monoclinic zirconia, O-site F neighboring O-site N (F_{O}–N_{O}), charge +1, spin 1/2, on the O site with 3 Zr at a mean 2.09 Å and the O site with 3 Zr at a mean 2.09 Å, about C1 symmetry, nucleus: O with 3 Zr at 2.04 to 2.18 Å, 2.73 Å from the atom with the most spin by r²SCAN on HSE06 geometries (remark: this charge is never the stable one; in a test radical the isotropic part was over 25% off the all-electron value) -> ¹⁷O Fermi contact term -16.5 MHz, uniaxial hyperfine constant b of the oxygen-17 nucleus (A∥ = a + 2b) -7.17 MHz
monoclinic hafnium oxide, Hf-site vanadium, charge +2, spin 1/2, about C1 symmetry, nucleus: O with 1 V at 1.87 Å and 3 Hf at 2.29 to 2.78 Å, 2.44 Å from the atom with the most spin by r²SCAN on HSE06 geometries (remark: a lower, rearranged state exists; in a test radical the isotropic part was over 25% off the all-electron value) -> ¹⁷O Fermi contact term -23.8 MHz, uniaxial hyperfine constant b of the oxygen-17 nucleus (A∥ = a + 2b) -17.3 MHz
alpha-alumina, O-site F neighboring O-site F (F_{O}–F_{O}), charge +1, spin 1/2, about C2 symmetry, nucleus: O with 4 Al at 1.80 to 1.99 Å, 1.8 Å from the atom with the most spin, mean of 2 alike, the higher in isotropic coupling's size of 2 such by DD-PBE0 on HSE06 geometries (remark: this charge is never the stable one) -> ¹⁷O Fermi contact term -11.8 MHz, uniaxial hyperfine constant b of the oxygen-17 nucleus (A∥ = a + 2b) -1.12 MHz, oxygen-17 quadrupole coupling constant (QCC) 2.63 MHz, atomic spin population (Voronoi partitioning) 0.006 electrons
HZO (HfZrO4) [Pc], Hf-site Cr (Cr_{Hf}), polar orthorhombic phase, Hf and Zr in alternate (001) planes, charge +1, spin 1/2, about C1 symmetry, nucleus: O with 2 Zr at 2.12 to 2.39 Å, 1 Cr at 2.13 Å and 1 Hf at 2.26 Å, 2.13 Å from the atom with the most spin by DD-PBE0 on HSE06 geometries (remark: may be spin-contaminated) -> ¹⁷O Fermi contact term 2.08 MHz, uniaxial hyperfine constant b of the oxygen-17 nucleus (A∥ = a + 2b) 2.53 MHz, oxygen-17 quadrupole coupling constant (QCC) -2.41 MHz, atomic spin population (Voronoi partitioning) 0.000 electrons